the reaction Rh(acac)(cod)* → Rh(cod)* + acac* on Rh(111) precovered with 1.3 acac per nm², 1.57 nm² cell, acac: acetylacetonate, cod: 1,5-cyclooctadiene by rev-vdW-DF2 → d_TS(Rh-O), breaking bond 2.65 Å, magnitude of the TS imaginary frequency with the slab atoms held fixed 44 cm-1, net Bader charge of the adsorbate at the transition state -0.43 e, zero-point energy correction to the forward activation energy -0.04 eV